Computed values

According to r²SCAN, Ca3YAg4 (P4/mmm) has a bulk modulus K of 45 GPa.

At the r2SCAN+rVV10 level, C6H9KO8 (P21) shows a bulk modulus K of 32 GPa.